Calculated properties

C15 Co2Hf(210) slab (No. 227) / DFT-r2SCAN / surface energy per unit area 2.63 J/m²
monoclinic GaRh4GeAs2(10-1) slab (No. 6) / r2SCAN+rVV10 / surface energy per unit area 1.73 J/m²
hexagonal KB4CN3(0001) slab (No. 187) / DFT-r2SCAN / surface energy per unit area 0.36 J/m²
hexagonal Y5Ge3 (yttrium germanide) (No. 193), (11-22) surface / DFT-r2SCAN / surface energy per unit area 1.23 J/m²
hexagonal ScOs3Be2Al6 intermetallic (No. 191), (10-11) surface / DFT-r2SCAN / surface energy per unit area 1.96 J/m²
monoclinic MnFeCo intermetallic (No. 11), (10-2) surface / DFT-r2SCAN / surface energy per unit area 2.04 J/m²
triclinic In14Ge6SeS28(1-11) slab (No. 2) / DFT-r2SCAN / surface energy per unit area 0.24 J/m²
orthorhombic TiCaTeO6(310) slab (No. 33) / DFT-r2SCAN / surface energy per unit area 1.19 J/m²
monoclinic LiAg3Ta4O12 (lithium silver tantalum oxide) (No. 6), (011) surface / DFT-r2SCAN / surface energy per unit area 1.14 J/m²
hexagonal Sc2Fe3Co intermetallic (No. 194), (10-11) surface / DFT-r2SCAN / surface energy per unit area 2.23 J/m²
Mn6TiO8 (Fm-3m), (111) surface / DFT-r2SCAN / surface energy per unit area 1.30 J/m²
trigonal BiLaCaO2F4(01-11) slab (No. 156) / DFT-r2SCAN / surface energy per unit area 0.53 J/m²